According to DD-PBE0 on HSE06 geometries, the complex formed by Al substituting for Si and Ga substituting for Si in α-quartz silica (charge -1, spin 1/2, about C1 symmetry, nucleus: Al with 4 O at 1.70 to 1.82 Å, part of the defect, 1.82 Å from the atom with the most spin) (remark: the isotropic part lacks core polarization) has an isotropic ²⁷Al hyperfine coupling a of -25.0 MHz and an axial ²⁷Al hyperfine coupling b (A∥ = a + 2b) of 1.21 MHz.
At the PBEsol ΔSCF on r2SCAN+rVV10 geometries level, a C atom (in C6H17HfN2O; bonded to 3 H and N; one of 2 alike) of the adsorbed product of the step O-Hf(NEtMe)3* + H2O → O-Hf(NEtMe)2(OH)* + HNEtMe (earlier: Hf(NEtMe)4 binds at O-H and loses NEtMe as HNEtMe) on hydroxylated hexagonal La2O3(0001), with 10.0 OH per nm² (coverage 0.83 per nm²) (remark: its lab check passed, but had no case like this; one of several forms of this termination; the surface is metastable, as it has a lower form; the product may have lower forms; a little less sure, as it converged slowly) shows a core-level C 1s binding energy (from the vacuum level of the adsorbate-free surface, calibrated to one measured line) of 289.21 eV.
At the binary-encounter-Bethe (BEB) theory on G0W0 levels//ωB97X-D3(BJ) level, gaseous Rh(O2CH) (name: (formato)rhodium) (remark: not checked against measurements) shows an electron-impact ionization rate coefficient (Maxwellian electrons, kT = 2 eV) of 4.7e-16 m³/s, an electron-impact ionization rate coefficient (Maxwellian electrons, kT = 3 eV) of 3.4e-15 m³/s, an electron-impact ionization rate coefficient (Maxwellian electrons, kT = 5 eV) of 1.9e-14 m³/s and an electron-impact ionization rate coefficient (Maxwellian electrons, kT = 10 eV) of 9e-14 m³/s.
According to rev-vdW-DF2, an adatom of oxygen on the (100)-oriented iridium surface (1.7 O/nm², most stable site) (remark: the real surface reconstructs, unlike this one) has a height of O above the clean surface's top atoms of 1.38 Å, a distance from O to the nearest Ir of 1.94 Å and a Bader charge of O of -0.69 e.